* Pd1 Rh1, (11-20) film, thickness ≈ 10 Å, Au substituted for the outermost Pd: PBEsol work function Φ 5.08 eV
* monoclinic Al4 Mo1 (Cm, monoclinic), substitutional platinum on the molybdenum site (Pt_Mo) (10-fold site), 1 of 6 replaced: PBEsol density of states within about 0.4 eV of the Fermi energy 0.302 states/eV per atom
* hexagonal Cu3 Ga2 Y1 (P6_3/mmc, hexagonal), substitutional silicon on the gallium site (Si_Ga), 1 of 12 replaced: r2SCAN substitution energy -0.24 eV
* NbRuNiAl (F-43m), (110) surface, 6.4 Å film: r2SCAN work function Φ 4.40 eV
* La2YGaN (P4/mmm), neutral Y interstitial, 30-atom cell, from the pure elements: HSE06 (remark: doubtful: it includes the strain energy of another functional's geometry) formation energy 4.14 eV
* trigonal O6 Pt1 Sr1 Te1 (P312, trigonal): r2SCAN harmonic mean of the directional hole effective masses 3.195 m0
* orthorhombic Cu4 Hf2 Si4 Ti1 (Immm, orthorhombic): SOGGA11 density of states within about 0.4 eV of the Fermi energy 0.444 states/eV per atom
* monoclinic S5 Se3 Sn3 W1 (Cm, monoclinic): PBEsol density of states within about 0.4 eV of the Fermi energy 0.409 states/eV per atom
* Ta8Co (I4/mmm): PET-OMat-S (machine-learned potential) C44 45.95 GPa, Poisson's ratio ν_H in the Hill approximation 0.383, isotropic aggregate V_P 4.011 km s⁻¹, v_t (polycrystal) 1.748 km s⁻¹, Θ_D (elastic) 226.9 K
* Zr5Te4 (I4/m): PBEsol density of states within about 0.4 eV of the Fermi energy 0.650 states/eV per atom
* NiCu2Al4 (I4/mmm), neutral Al-on-Ni antisite, 28-atom cell, from the pure elements: PBEsol formation energy 2.40 eV
* hexagonal Ga2 P1 Zr6 (P-62m, hexagonal): PBEsol ΔH_f -0.76 eV atom⁻¹
* monoclinic Co1 P1 S3 (C2/m, monoclinic): r²SCAN+rVV10 density of states within about 0.2 eV of the Fermi energy 0.529 states/eV per atom
* RbNaMgO2 (C2/c), (001) surface, 6.9 Å film: PBEsol specific surface energy 0.75 J m⁻²
* tetragonal Cu1 Mg4 Pd5 (P4/mmm, tetragonal): HSE06 (remark: doubtful: it includes the strain energy of another functional's geometry) ΔH_f -0.76 eV atom⁻¹
* orthorhombic Cu3 Nb4 (Cmmm, orthorhombic), substitutional tantalum on the niobium site (Ta_Nb) (15-fold site), 1 of 16 replaced: PET-OMat-S (machine-learned potential) substitution energy -0.05 eV
* InAlPAs (Pmm2), (100) surface, 10.2 Å film: PBEsol calculated electronic band gap 0.84 eV
* BaMg5Ga2 (Immm), neutral Ba vacancy, 32-atom cell, from the pure elements: PBEsol formation energy 3.06 eV
* tetragonal Ir1 V7 (I4/mmm, tetragonal), neutral iridium on the vanadium site (Ir_V) (site 1 of 3), 32 atoms per supercell: r2SCAN density of states within about 0.4 eV of the Fermi energy 0.808 states/eV per atom
* ScNiAl (P31m): r²SCAN+SOC density of states within about 0.4 eV of the Fermi energy 0.674 states/eV per atom
* orthorhombic Ag7 Au2 Sn3 (Amm2, orthorhombic), substitutional gallium on the tin site (Ga_Sn) (next to 6 Ag and 6 Sn), 1 of 9 replaced: PET-OMat-S (machine-learned potential) substitution energy -0.37 eV
* orthorhombic F1 O2 Ta1 (Imma, orthorhombic), substitutional hafnium on the tantalum site (Hf_Ta), 1 of 8 replaced: PBEsol0 (remark: doubtful) total spin moment m_s of the cell 1 μ_B
* tetragonal P2 Pd7 Sc1 (I4/mmm, tetragonal), neutral vacancy on the palladium sublattice (V_Pd) (4-fold site), vs. pure elements, 30 atoms/cell: r2SCAN formation energy 1.07 eV
* tetragonal Ba4 In1 Mg1 (P4/mmm, tetragonal), neutral vacancy on the barium sublattice (V_Ba) (4-fold site), vs. pure elements, 24 atoms/cell: r²SCAN+SOC formation energy 1.50 eV